r²SCAN predicts that Mg substituting for Si at the (211) twin boundary in C11b WSi2 (substituting for Si 2.5 Å from the boundary plane, one solute atom per 0.85 nm²) (remark: not checked against measurements) has an E$_{seg}$ vs. substitutional solute in bulk WSi$_2$ (E$_{seg}$ < 0: segregation favored) of -0.09 eV.